| Compound | Space group | System | Method | Remark | Result | experiment |
|---|---|---|---|---|---|---|
| W4S3Se5 | P3m1 | -2% biaxial strain in the (0001) plane | revTPSS | - | calculated band gap 0.93 eV | - |
| Pd₅AuSn₂ | Amm2 | - | DFT (PBEsol) | - | volume 16.1 Å³ per atom | - |
| NiO | R3̄m | +2.4% biaxial strain in the (11-20) plane, other dimensions held | DFT (PBEsol) | - | largest spin moment on one atom 1.294 μB; mean in-plane stress, positive in tension 10.54 GPa | unstrained NiO (rhombohedral, R-3m): ordered moment 2 μB (for Ni, neutron diffraction) |
| Ti₃NbSe₈ | Pm3̄m | at 4.5 GPa | DFT (PBE) | - | magnetic moment 0.09 μB per atom | - |
| CoPd₃Si₄ | P4mm | - | DFT (PBEsol) | - | volume 13.4 Å³ per atom | - |
| Rb2NiO2 | I4/mmm | - | DFT (PBE) | doubtful: it includes the strain energy of another functional's geometry | formation energy -1.12 eV per atom | - |
| Ta₃TiVC₅ | I4mm | +0.75% uniaxial strain along [001] | DFT (PBE) | - | mean transverse strain -0.112 % | - |
| Cr₃VSi₄ | R3 | - | DFT (PBE) | - | volume 12.4 Å³ per atom | - |
| YGaAlN3 | P3m1 | - | DFT (PBE) | - | formation energy -0.79 eV per atom | - |
| WMoO6 | - | sheet, +1.6% biaxial strain in its plane | TPSS | doubtful | ionization energy 8.74 eV | - |
| TaNb₂N₃ | C2/m | - | PET-OMAD-S (machine-learned potential) | - | volume 10.5 Å³ per atom | - |
| MoSeTe | R3m | - | PBE+D3(BJ) | - | volume 21.8 Å³ per atom | - |